{"compound": "InGaZnO4 quenched into the amorphous state at 3 K ps⁻¹", "system": "In atom (bonded to 5 O at 2.07 to 2.35 Å), defect-free quenched configuration #5", "method": "r2SCAN with semicore states", "remark": "such values missed their lab check, which had only other elements; a learned potential made the glass", "quadrupole coupling C_Q of ¹¹⁵In [MHz]": 205}
{"compound": "amorphous oxide with a metal composition of In:Ga:Zn = 2:1:2", "system": "In atom (bonded to 5 O at 2.09 to 2.18 Å) (the higher in coupling of 2 such), defect-free quenched configuration #3", "method": "HSE06 on r2SCAN geometries", "remark": "such values missed their lab check, which had only other elements; a learned potential made the glass", "quadrupole coupling C_Q of ¹¹⁵In [MHz]": 309}
{"compound": "amorphous oxide with a metal composition of In:Ga:Zn = 3:1:1", "system": "In atom (bonded to 7 O at 2.20 to 2.55 Å), defect-free quenched configuration #2", "method": "LAK on r2SCAN geometries", "remark": "such values missed their lab check, which had only other elements; a learned potential made the glass", "quadrupole coupling C_Q of ¹¹⁵In [MHz]": 158}
{"compound": "amorphous oxide with a metal composition of In:Ga:Zn = 3:1:2", "system": "In atom (bonded to 5 O; 3.50 Å from the defect) at interstitial H (charge -1; as H on metal; nearest metals In at 1.8 Å, Zn at 1.8 Å, In at 2.8 Å, Zn at 2.8 Å and Zn at 3.0 Å)", "method": "HSE06 on r2SCAN geometries", "remark": "such values missed their lab check, which had only other elements; a learned potential made the glass; usually not the lowest form at this charge; includes a lasting rearrangement of the glass", "quadrupole coupling C_Q of ¹¹⁵In [MHz]": 308}
{"compound": "amorphous oxide with a metal composition of In:Ga:Zn = 1:2:1", "system": "In atom (bonded to 5 O; to 4 O without the defect; 3.95 Å from the defect) at an O vacancy (charge 0; the missing O was bonded to 2 Ga and 1 Zn; nearest metals Zn at 1.6 Å, Ga at 1.6 Å, Ga at 1.6 Å, Ga at 3.1 Å and Ga at 3.3 Å)", "method": "LAK on r2SCAN geometries", "remark": "such values missed their lab check, which had only other elements; a learned potential made the glass", "quadrupole coupling C_Q of ¹¹⁵In [MHz]": -367}
{"compound": "In-Ga-O in the amorphous phase (In:Ga at. ratio 2:1)", "system": "In atom (bonded to 6 O at 2.13 to 2.55 Å), defect-free quenched configuration #1", "method": "DFT (r2SCAN)", "remark": "such values missed their lab check, which had only other elements; a learned potential made the glass", "quadrupole coupling C_Q of ¹¹⁵In [MHz]": 183, "field-gradient asymmetry η": 0.04}
{"compound": "amorphous In-Ga oxide (In:Ga = 3:1)", "system": "In atom (bonded to 5 O at 2.10 to 2.24 Å), defect-free, quenched sample 2", "method": "LAK on r2SCAN geometries", "remark": "such values missed their lab check, which had only other elements; a learned potential made the glass", "quadrupole coupling C_Q of ¹¹⁵In [MHz]": 266}
{"compound": "amorphous oxide with a metal composition of In:Ga:Zn = 10:1:1", "system": "In atom (neighbours O at 2.06, 2.06, 2.06, 2.10 and 2.40 Å; nearest metal In at 3.17 Å; 2.39 Å from the defect) at an O vacancy (charge +2; the missing O was bonded to 3 In; nearest metals In at 1.7 Å, In at 2.3 Å, In at 2.4 Å, In at 3.1 Å and In at 3.3 Å)", "method": "DFT (r2SCAN)", "remark": "such values missed their lab check, which had only other elements; a learned potential made the glass; includes a lasting rearrangement of the glass", "quadrupole coupling C_Q of ¹¹⁵In [MHz]": -132, "field-gradient asymmetry η": 0.65}
{"compound": "amorphous oxide with a metal composition of In:Ga:Zn = 2:2:1", "system": "In atom (bonded to 6 O at 2.12 to 2.48 Å), defect-free quenched configuration #5", "method": "DFT (r2SCAN)", "remark": "such values missed their lab check, which had only other elements; a learned potential made the glass", "quadrupole coupling C_Q of ¹¹⁵In [MHz]": -191, "field-gradient asymmetry η": 0.45}
{"compound": "a-In2O3", "system": "In atom (bonded to 5 O and 1 H; to 5 O without the defect; 2.03 Å from the defect) at interstitial H (charge -1; as H on metal; nearest metals In at 1.8 Å, In at 2.0 Å, In at 2.5 Å, In at 3.3 Å and In at 3.7 Å)", "method": "HSE06 on r2SCAN geometries", "remark": "such values missed their lab check, which had only other elements; a learned potential made the glass; usually not the lowest form at this charge", "quadrupole coupling C_Q of ¹¹⁵In [MHz]": -165}
{"compound": "amorphous oxide with a metal composition of In:Ga:Zn = 4:2:3", "system": "In atom (bonded to 5 O; 3.77 Å from the defect) at an O vacancy holding two H (charge +2; as one H on metal and a hydroxyl; the missing O was bonded to 3 In; nearest metals In at 2.1 Å, In at 2.5 Å, Zn at 2.8 Å, In at 2.9 Å and Zn at 3.4 Å)", "method": "LAK on r2SCAN geometries", "remark": "such values missed their lab check, which had only other elements; a learned potential made the glass", "quadrupole coupling C_Q of ¹¹⁵In [MHz]": -233}
{"compound": "In-Zn-O in the amorphous phase (In:Zn at. ratio 1:3)", "system": "In atom (bonded to 5 O at 2.11 to 2.16 Å), defect-free quenched configuration #4", "method": "r2SCAN with semicore states", "remark": "such values missed their lab check, which had only other elements; a learned potential made the glass", "quadrupole coupling C_Q of ¹¹⁵In [MHz]": 245}
{"compound": "amorphous oxide with a metal composition of In:Ga:Zn = 5:1:3", "system": "In atom (bonded to 5 O at 2.06 to 2.28 Å), defect-free quenched configuration #3", "method": "HSE06 on r2SCAN geometries", "remark": "such values missed their lab check, which had only other elements; a learned potential made the glass", "quadrupole coupling C_Q of ¹¹⁵In [MHz]": -223}
{"compound": "In-Zn-O in the amorphous phase (In:Zn at. ratio 1:2)", "system": "In atom (bonded to 6 O; 3.22 Å from the defect) at interstitial H (charge -1; as H on metal; nearest metals Zn at 1.6 Å, In at 2.3 Å, In at 2.5 Å, Zn at 2.8 Å and In at 3.1 Å)", "method": "DFT (r2SCAN)", "remark": "such values missed their lab check, which had only other elements; a learned potential made the glass; the structure isn't a minimum in HSE06; usually not the lowest form at this charge; includes a lasting rearrangement of the glass", "quadrupole coupling C_Q of ¹¹⁵In [MHz]": 213, "field-gradient asymmetry η": 0.55}
{"compound": "amorphous oxide with a metal composition of In:Ga:Zn = 2:1:1", "system": "In atom (bonded to 6 O; 3.68 Å from the defect) at an O vacancy (charge +2; the missing O was bonded to 2 In and 2 Zn; nearest metals Zn at 2.2 Å, Zn at 2.4 Å, In at 2.5 Å, In at 2.7 Å and Ga at 2.9 Å)", "method": "DFT (r2SCAN)", "remark": "such values missed their lab check, which had only other elements; a learned potential made the glass; includes a lasting rearrangement of the glass; the sign means little, as η is near 1", "quadrupole coupling C_Q of ¹¹⁵In [MHz]": -138, "field-gradient asymmetry η": 0.97}
{"compound": "amorphous In-Ga-Zn oxide (In:Ga:Zn = 1:1:2)", "system": "In atom (with a share of the trapped electrons; neighbours O at 2.10, 2.20 and 2.21 Å; nearest metal In at 2.86 Å; 1.7 Å from the defect) at an O vacancy holding one H (charge -1; as H on metal; the missing O was bonded to 1 In, 1 Ga and 2 Zn; nearest metals In at 1.7 Å, In at 2.1 Å, Zn at 2.2 Å, Ga at 2.7 Å and Zn at 3.2 Å)", "method": "LAK on r2SCAN geometries", "remark": "such values missed their lab check, which had only other elements; a learned potential made the glass; metals trap two of the electrons, and in HSE06 such forms are almost never as stable as charge +1; includes a lasting rearrangement of the glass", "quadrupole coupling C_Q of ¹¹⁵In [MHz]": -258, "field-gradient asymmetry η": 0.46}
{"compound": "amorphous oxide with a metal composition of In:Ga:Zn = 1:3:2", "system": "In atom (bonded to 4 O; 3.08 Å from the defect) at interstitial H (charge +1; as a hydroxyl; nearest metals Zn at 2.4 Å, Ga at 2.4 Å, In at 2.7 Å, Zn at 3.1 Å and In at 3.1 Å)", "method": "HSE06 on r2SCAN geometries", "remark": "such values missed their lab check, which had only other elements; a learned potential made the glass", "quadrupole coupling C_Q of ¹¹⁵In [MHz]": -223}
{"compound": "amorphous In-Ga-Zn oxide (In:Ga:Zn = 3:2:1)", "system": "In atom (bonded to 5 O at 2.02 to 2.54 Å), defect-free, quenched sample 2", "method": "HSE06 on r2SCAN geometries", "remark": "such values missed their lab check, which had only other elements; a learned potential made the glass", "quadrupole coupling C_Q of ¹¹⁵In [MHz]": 253}